r²SCAN run on CdInAsTe (R3m) finished: D_calc = 5.64 g/cm3, energy above the convex hull of competing phases = 42 meV per atom, cohesive energy E_c = 2.59 eV per atom
r²SCAN run on Nb36MnSi23 (Pmm2), no spin finished: D_calc = 7.06 g/cm3, cohesive energy E_c = 6.37 eV per atom, density of states at the Fermi energy = 0.562 per eV per atom
r²SCAN+U run on MgNiO2 (I4_1/amd) finished: D_calc = 5.19 g/cm3, energy above the convex hull of competing phases = -1 meV per atom
PBEsol run on Hf3OsCu2 (P-3m1) finished: D_calc = 14.26 g/cm3, energy above the convex hull of competing phases = 10 meV per atom, density of states at the Fermi energy = 0.68 per eV per atom
r²SCAN run on ZrNbO4F (P222_1) finished: D_calc = 4.75 g/cm3, energy above the convex hull of competing phases = 37 meV per atom, cohesive energy E_c = 6.80 eV per atom
r²SCAN run on MnFe4Ga (P-1) finished: D_calc = 7.70 g/cm3, energy above the convex hull of competing phases = 50 meV per atom, cohesive energy E_c = 4.17 eV per atom, density of states at the Fermi energy = 0.57 per eV per atom
B3LYP run on Zn16AsO15 (Cm) finished: D_calc = 5.51 g/cm3, energy above the convex hull of competing phases = 82 meV per atom
r²SCAN+rVV10 run on Pr4HgSe3 (I4/mmm) finished: D_calc = 7.41 g/cm3, energy above the convex hull of competing phases = -2 meV per atom, density of states at the Fermi energy = 0.34 per eV per atom
r²SCANh run on Sr8Hf7WN16 (C2/m) finished: D_calc = 8.76 g/cm3, energy above the convex hull of competing phases = 77 meV per atom
PBEsol run on In5Bi3 (I4/mcm) finished: D_calc = 8.94 g/cm3, energy above the convex hull of competing phases = 28 meV per atom, density of states at the Fermi energy = 0.51 per eV per atom
r²SCAN run on Ti2Si (I4/mcm) finished: D_calc = 4.44 g/cm3, energy above the convex hull of competing phases = -1 meV per atom, cohesive energy E_c = 5.39 eV per atom, density of states at the Fermi energy = 0.43 per eV per atom
r²SCAN+rVV10 run on CaTb2Se4 (P2/m) finished: D_calc = 5.69 g/cm3, energy above the convex hull of competing phases = 30 meV per atom
r²SCAN+rVV10 run on BiCd2AlO6 (P2_1/c) finished: D_calc = 8.10 g/cm3, energy above the convex hull of competing phases = 27 meV per atom, cohesive energy E_c = 4.31 eV per atom
r²SCAN+rVV10 run on ZrTi3N4 (Cmmm) finished: D_calc = 5.97 g/cm3, energy above the convex hull of competing phases = 53 meV per atom, cohesive energy E_c = 6.96 eV per atom, density of states at the Fermi energy = 0.41 per eV per atom
r²SCAN run on BaPd3Al2 (P6/mmm) finished: D_calc = 7.32 g/cm3, energy above the convex hull of competing phases = 19 meV per atom, cohesive energy E_c = 4.39 eV per atom, density of states at the Fermi energy = 0.26 per eV per atom
r²SCAN+rVV10 run on YMnIr (Imma) finished: D_calc = 10.49 g/cm3, energy above the convex hull of competing phases = -29 meV per atom, cohesive energy E_c = 5.80 eV per atom, density of states at the Fermi energy = 0.64 per eV per atom